Calculations on a (11-20)-oriented surface of rhombohedral BaIrRhCu intermetallic (R3m) (8.7 Å thick film) with LDA (remark: doubtful: it includes the strain energy of another functional's geometry) yield a surface energy γ of 1.80 J m⁻².